LDA (VWN) run on Ru3HgC (Pm-3m) finished: calculated band gap = 0.00 eV